{"compound": "trigonal TiCrSiC₃", "space_group": "No. 156", "method": "PBEsol", "B_0 [GPa]": 189}
{"compound": "hexagonal Zn₄NiSc", "space_group": "No. 187", "method": "r²SCAN", "E_form [eV atom⁻¹]": -0.32}